First-principles data

[HSE] monoclinic Cd2 Mg1 S6 Zn3 [Cm, no. 8], Hg replacing Zn (HgZn) (site 1 of 3), 1 out of 9: calculated width of the largest electronic gap close to EF = 2.733 eV, calculated HOMO-LUMO energy gap ΔEHL = 2.733 eV
[HSE] monoclinic Cs3 Hg2 Rb1 Sn2 [Pm, no. 6]: calculated width of the largest electronic gap close to EF = 0.723 eV, calculated HOMO-LUMO energy gap ΔEHL = 0.723 eV